DFT results

VPtSi (P63/mmc) | DFT-r2SCAN | Pt–Si nearest-neighbor distance: 2.45 Å | NN V–V separation: 2.71 Å
hexagonal Ni2HfSi (P6_3/mmc) | DFT-r2SCAN | spin contribution to the total magnetic moment with SOC: 0.13 μB per formula unit